{"compound": "In0.4375Al0.5625As/Al0.75Ga0.25As on In0.125Al0.875As(001)", "method": "HSE06+SOC", "conduction band step from In₀.₄₃₇₅Al₀.₅₆₂₅As to Al₀.₇₅Ga₀.₂₅As [eV]": 0.0765, "valence band step from Al₀.₇₅Ga₀.₂₅As to In₀.₄₃₇₅Al₀.₅₆₂₅As [eV]": 0.164, "computed Eg(In₀.₄₃₇₅Al₀.₅₆₂₅As) [eV]": 1.65, "computed Eg(Al₀.₇₅Ga₀.₂₅As) [eV]": 1.89}
{"compound": "fcc Al (111) grown on tetragonal SrMoO₄ (112), coincidence cell 3", "method": "r²SCAN+rVV10", "shortest interfacial contact distance [Å]": 1.80, "interface dipole potential [eV]": 0.700}
{"compound": "A15 Cr₃Si (110) grown on cubic GaAs (110)", "method": "r²SCAN+rVV10", "shortest interfacial contact distance [Å]": 2.30, "interface dipole potential [eV]": -0.333}
{"compound": "MnNi₂", "space_group": "No. 71", "method": "r²SCAN", "magnetic moment per atom [μB/atom]": 0.0}
{"compound": "V (110) coating on YF₃ (010)", "method": "r²SCAN+rVV10 with HSE06 band edges", "n-type barrier height [eV]": 3.29}
{"compound": "C2/m NbAs2(20-1) on P-3m1 CaMg2N2(10-11)", "method": "r²SCAN+rVV10", "remark": "this method failed a lab check: work of separation", "interfacial work of separation [J m⁻²]": 0.896}
{"compound": "orthorhombic ScAlN₂ (110) [wurtzite (10-10)] on cubic AlP (110)", "method": "r²SCAN+rVV10 with HSE06 band edges", "valence band step from AlP to ScAlN₂ [eV]": -1.20, "conduction band step from AlP to ScAlN₂ [eV]": 0.749}
{"compound": "Au (111) coating on Sr-terminated SrSnO₃ (010)", "method": "r²SCAN+rVV10", "interfacial spacing d [Å]": 2.76}
{"compound": "orthorhombic Sb₂S₃ (100) grown on cubic BaF₂ (110), coincidence cell 2", "method": "r²SCAN+rVV10", "interfacial work of separation [J m⁻²]": 0.259, "shortest interfacial contact distance [Å]": 2.21, "interface dipole potential [eV]": 1.17}
{"compound": "Ir₃Ru on Al₂O₃", "method": "r²SCAN", "remark": "a learned potential made the glass; this method failed a lab check: effective work function on HfO₂", "effective workfunction Φ_eff [eV]": 5.00}
{"compound": "rocksaline MgMoN₂ (10-14) grown on rock-salt MgO (100), coincidence cell 2", "method": "r²SCAN+rVV10", "interfacial work of separation [J m⁻²]": 1.48, "shortest interfacial contact distance [Å]": 2.12, "interface dipole potential [eV]": 1.04}
{"compound": "triclinic HfZrO₄ (001) [baddeleyite (001)] on rhombohedral Bi₂Te₂S (0001)", "method": "r²SCAN+rVV10 with HSE06 band edges", "valence band step from Bi₂Te₂S to HfZrO₄ [eV]": -2.75, "conduction band step from Bi₂Te₂S to HfZrO₄ [eV]": 2.38}
{"compound": "orthorhombic Cu₂SnTe₃ (010) grown on cubic LuNiSb (110)", "method": "r²SCAN+rVV10", "remark": "this method failed a lab check: work of separation", "interfacial work of separation [J m⁻²]": 1.76}
{"compound": "bcc Ta (100) grown on scheelite CaWO₄ (001)", "method": "r²SCAN+rVV10", "remark": "this method failed a lab check: work of separation", "interfacial work of separation [J m⁻²]": 2.19}
{"compound": "Al₀.₄₃₇₅Ga₀.₅₆₂₅N–In₀.₁₂₅Al₀.₈₇₅N heterointerface, coherently strained to (0001)-oriented GaN", "method": "HSE06+SOC", "conduction band step from Al₀.₄₃₇₅Ga₀.₅₆₂₅N to In₀.₁₂₅Al₀.₈₇₅N [eV]": 0.136, "computed Eg(Al₀.₄₃₇₅Ga₀.₅₆₂₅N) [eV]": 4.00, "computed Eg(In₀.₁₂₅Al₀.₈₇₅N) [eV]": 4.34}
{"compound": "Fm-3m ScSe(100) on F-43m TiPtSn(100)", "method": "r²SCAN+rVV10 with HSE06 band edges", "remark": "this method failed a lab check: a barrier's change between two metals on one substrate", "n-type barrier height [eV]": 0.684, "p-type barrier height [eV]": 0.522}